crystal, symmetry, case, functional, result, expt.
FeCoNi₂, Cm, -, MACE-MPA-0 (machine-learned potential), ΔEf -0.02 eV atom⁻¹, -
MgS, P63mc, +1.2% biaxial strain in the (0001) plane, LDA, lattice parameter a 4.020 angstrom; cell parameter along the c axis 12.70 angstrom; density 2.107 g/cm³; nearest-neighbor distance averaged over all atoms 2.431 angstrom; minimum first-shell coordination distance d_min of Mg 2.427 angstrom; longest center-to-vertex distance in the Mg coordination polyhedron 2.440 angstrom, "unstrained MgS (cubic, Fm-3m): density 2.68 g/cm³ (298 K)"
In2GaAlN4, Aem2, -, PBE, mean atomic volume 13.4 Å³ per atom, -
rock-salt ZnO, Fm-3m, -, GW (G0W0 from PBE), calculated band gap Eg 1.95 eV, "ZnO (hexagonal, P63mc): band gap 3.35 eV"